DFT results

trigonal ScGa3N3As (P3m1) / r2SCAN / density of states within about 0.2 eV of the Fermi level: 0.051 states/eV per atom
SrIn2I4 (C2/m), at 1 GPa / DD-r2SCANH+SOC / theoretical smallest direct gap: 3.507 eV
orthorhombic In2Al2GaN4As (Imm2) / PBEsol (remark: without LO-TO splitting) / highest zone-center phonon: 667 cm-1
rhombohedral NaGaIn2I6 (R-3) / r2SCAN (remark: doubtful) / mean electronic relative permittivity: 5.394 / long-wavelength refractive index (mean over directions): 2.322
orthorhombic CoNiGeSi (Pmc2_1), in the PdNiGeSi lattice / r2SCAN / electron-phonon coupling constant λ: 0.376 / electrons' mean free path at 300 K: 4.620 nm
rock-salt barium oxide (Fm-3m), +1.2% equibiaxial strain in (001) / optB88-vdW / volume: 22.5 Å³/atom
tetragonal Mg2BeHgTe4 (P-42m) / r2SCAN / mean electronic relative permittivity: 7.046 / long-wavelength refractive index (mean over directions): 2.655
rhombohedral AlFeB2O6 (R-3) / PET-OMat-S (machine-learned potential) (remark: not the ground state) / lowest optical phonon at the zone centre (negative if imaginary): 243.0 cm⁻¹
InGa3P2Sb2 (Pm), -1.5% uniaxial strain along [100] / HSE06 (remark: without LO-TO splitting) / highest zone-center phonon: 345 cm-1
In4Al2AsP5 (P3m1) / PET-MAD-S 1.6 (machine-learned potential) (remark: without LO-TO splitting) / highest zone-center phonon: 451 cm-1
Au2GeTe3 (Imm2) / LDA / density of states within about 0.2 eV of the Fermi level: 0.274 states/eV per atom
monoclinic MgZnHg2S4 (Cm) / r2SCAN (remark: without LO-TO splitting) / highest zone-center phonon: 342 cm-1
monoclinic HfZrO4 (HZO) (P2_1/c) / HSE06 / theoretical band gap: 5.35 eV
monoclinic Sn2Se3 (tin sesquiselenide) (C2/m) / HSE06 / density of states within about 0.4 eV of the Fermi level: 0.337 states/eV per atom
orthorhombic MgSc2Co2 (Immm), external pressure of 1.5 GPa / r2SCAN (remark: without LO-TO splitting) / highest zone-center phonon: 337 cm-1
L12 PtAu3 / PBEsol / resistivity at 300 K: 4.0 μΩ cm